- WMo in P2_1/m: r2SCAN meta-GGA tungsten 5d occupation number per atom 4.9, occupied W 5d band center relative to the Fermi level -3.15 eV, molybdenum 4d occupation number per atom 5.2, occupied Mo 4d band center relative to the Fermi level -3.08 eV
- C17H15NO2S in P-1: r2SCAN+rVV10 carbon 2p occupation number per atom 2.8, carbon 2p band centre (filled states only, valence band top at zero) -5.16 eV, hydrogen 1s occupation number per atom 0.7, hydrogen 1s band centre (filled states only, valence band top at zero) -6.02 eV, oxygen 2p occupation number per atom 4.4, oxygen 2p band centre (filled states only, valence band top at zero) -4.17 eV
- CrMnRu in Imma: r2SCAN meta-GGA chromium 3d occupation number per atom 5.1, occupied Cr 3d band center relative to the Fermi level -2.62 eV, manganese 3d occupation number per atom 5.8, occupied Mn 3d band center relative to the Fermi level -2.65 eV, ruthenium 4d occupation number per atom 7.3, occupied Ru 4d band center relative to the Fermi level -2.82 eV
- Ba4CaB3N6 in Im-3m: r2SCAN meta-GGA barium 5p occupation number per atom 5.7, occupied Ba 5p band center relative to the Fermi level -14.70 eV, boron 2p occupation number per atom 1.5, occupied B 2p band center relative to the Fermi level -5.91 eV, nitrogen 2p occupation number per atom 4.4, occupied N 2p band center relative to the Fermi level -5.30 eV
- KLa(NH2)4 in C2/c: r2SCAN meta-GGA nitrogen 2p occupation number per atom 4.3, nitrogen 2p band centre (filled states only, valence band top at zero) -2.64 eV, hydrogen 1s occupation number per atom 0.4, hydrogen 1s band centre (filled states only, valence band top at zero) -5.63 eV
- TcO(SO4) in C2/c: r2SCAN meta-GGA technetium 4d occupation number per atom 4.7, technetium 4d band centre (filled states only, valence band top at zero) -3.87 eV, sulfur 3p occupation number per atom 1.2, sulfur 3p band centre (filled states only, valence band top at zero) -9.08 eV, oxygen 2p occupation number per atom 4.7, oxygen 2p band centre (filled states only, valence band top at zero) -5.39 eV
- C10H8CdCl4N2 in P2_1/c: r2SCAN+rVV10 nitrogen 2p occupation number per atom 3.6, nitrogen 2p band centre (filled states only, valence band top at zero) -3.93 eV, hydrogen 1s occupation number per atom 0.7, hydrogen 1s band centre (filled states only, valence band top at zero) -5.67 eV, cadmium 4d occupation number per atom 10, cadmium 4d band centre (filled states only, valence band top at zero) -6.23 eV
- TlNpBr4 in C2/c: r2SCAN+rVV10 bromine 4p occupation number per atom 5.3, bromine 4p band centre (filled states only, valence band top at zero) -3.06 eV
- Cd2Cr3O8 in P-1: r2SCAN+U cadmium 4d occupation number per atom 9.9, cadmium 4d band centre (filled states only, valence band top at zero) -7.19 eV, chromium 3d occupation number per atom 3.9, chromium 3d band centre (filled states only, valence band top at zero) -3.20 eV, oxygen 2p occupation number per atom 5.0, oxygen 2p band centre (filled states only, valence band top at zero) -3.37 eV
- La4Pd12Ga in Im-3m: r2SCAN meta-GGA gallium 4s occupation number per atom 1.2, occupied Ga 4s band center relative to the Fermi level -7.40 eV, gallium 4p occupation number per atom 2.2, occupied Ga 4p band center relative to the Fermi level -3.14 eV
- SrMgIr2Ga2 in P-3m1: r2SCAN meta-GGA iridium 5d occupation number per atom 8.4, occupied Ir 5d band center relative to the Fermi level -2.25 eV, gallium 4s occupation number per atom 1.4, occupied Ga 4s band center relative to the Fermi level -6.61 eV, gallium 4p occupation number per atom 2.5, occupied Ga 4p band center relative to the Fermi level -2.87 eV
- V6IrAs in Pm-3: r2SCAN meta-GGA arsenic 4p occupation number per atom 3.8, occupied As 4p band center relative to the Fermi level -5.08 eV
- Eu3P3N7 in P2/c: r2SCAN meta-GGA europium 5d occupation number per atom 1.0, europium 5d band centre (filled states only, valence band top at zero) -5.02 eV, europium 4f occupation number per atom 6.9, europium 4f band centre (filled states only, valence band top at zero) -0.28 eV, phosphorus 3p occupation number per atom 1.2, phosphorus 3p band centre (filled states only, valence band top at zero) -8.82 eV
- SrSn5 in Immm: r2SCAN meta-GGA tin 5s occupation number per atom 1.6, occupied Sn 5s band center relative to the Fermi level -6.90 eV, tin 5p occupation number per atom 2.6, occupied Sn 5p band center relative to the Fermi level -2.82 eV
- TiNiP in Pnma: r2SCAN meta-GGA titanium 3d occupation number per atom 3.1, occupied Ti 3d band center relative to the Fermi level -2.51 eV, nickel 3d occupation number per atom 8.8, occupied Ni 3d band center relative to the Fermi level -2.84 eV, phosphorus 3p occupation number per atom 3.9, occupied P 3p band center relative to the Fermi level -5.37 eV
- Sc8CP3S3 in R-3m: r2SCAN meta-GGA sulfur 3p occupation number per atom 4.8, occupied S 3p band center relative to the Fermi level -5.19 eV
- CaCr3(BO3)4 in R32: r2SCAN+U chromium 3d occupation number per atom 4.0, occupied Cr 3d band center relative to the Fermi level -2.51 eV, boron 2p occupation number per atom 1.0, occupied B 2p band center relative to the Fermi level -5.35 eV, oxygen 2p occupation number per atom 5.0, occupied O 2p band center relative to the Fermi level -3.74 eV
- CuInTiS3 in Cmcm: r2SCAN meta-GGA copper 3d occupation number per atom 9.6, occupied Cu 3d band center relative to the Fermi level -3.09 eV, indium 5s occupation number per atom 1.7, occupied In 5s band center relative to the Fermi level -3.50 eV, indium 5p occupation number per atom 1.0, titanium 3d occupation number per atom 2.7
- Bi4NbO8Br in Pbcn: r2SCAN meta-GGA bismuth 6s occupation number per atom 1.8, bismuth 6s band centre (filled states only, valence band top at zero) -8.12 eV, bismuth 6p occupation number per atom 1.4, bismuth 6p band centre (filled states only, valence band top at zero) -3.35 eV, niobium 4d occupation number per atom 2.5, niobium 4d band centre (filled states only, valence band top at zero) -3.51 eV
- BaCuMg2Se4 in Cmcm: r2SCAN meta-GGA barium 5p occupation number per atom 6.0, occupied Ba 5p band center relative to the Fermi level -12.57 eV, copper 3d occupation number per atom 9.6, occupied Cu 3d band center relative to the Fermi level -2.29 eV, selenium 4p occupation number per atom 5.2, occupied Se 4p band center relative to the Fermi level -2.16 eV
- YCuAgAl in F-43m: r2SCAN meta-GGA aluminum 3p occupation number per atom 2.6, occupied Al 3p band center relative to the Fermi level -2.43 eV
- spinel Li2MgMn3O8: r2SCAN+U manganese 3d occupation number per atom 4.8, manganese 3d band centre (filled states only, valence band top at zero) -3.54 eV, oxygen 2p occupation number per atom 5.0, oxygen 2p band centre (filled states only, valence band top at zero) -2.40 eV
- HfNbMoZn in P4mm: r2SCAN meta-GGA zinc 3d occupation number per atom 9.9, occupied Zn 3d band center relative to the Fermi level -7.20 eV
- NaPb2LaI8 in P2/m: r2SCAN+rVV10 iodine 5p occupation number per atom 5.4, iodine 5p band centre (filled states only, valence band top at zero) -1.36 eV